Compound & Case & Functional & Remark & Result \\
\hline
clean C54-TiSi$_2$(001) & O atom (in Cl2MoO; bonded to Mo, and to Si and Ti of the surface) of reacted MoOCl4 (split into Cl2Mo (on Si and Ti), O (on Si and Ti) and 2 × Cl (on Ti)), surface coverage 0.64 nm⁻² & r²SCAN+rVV10 & the thin slab distorts; the surface is metastable, as it has a lower form; other products may be lower & bond length d(O-Mo) 2.17 Å; bond length between adsorbate O and surface Si 1.71 Å; bond length between adsorbate O and surface Ti 2.03 Å; height above the topmost non-hydrogen atom of the adsorbate-free surface 1.3 Å \\
hydroxylated (001) face of monoclinic-phase HfO$_2$ bearing 7.6 bridging OH groups per square nanometer & surface O atom (bonded to Mo of the adsorbate; 4.3 Å above the adsorbate-free surface's top heavy atom) beside reacted MoF6 (split into F5MoO (with O from the slab, on Hf) and F (on Hf)), surface coverage 0.95 nm⁻² & r²SCAN+rVV10 & other products may be lower & oxygen–molybdenum bond distance to the adsorbate 1.66 Å \\